DFT results

AuPtRuV (Pmmm) / LDA (VWN) / magnetic moment per atom: 0.12 μ_B/atom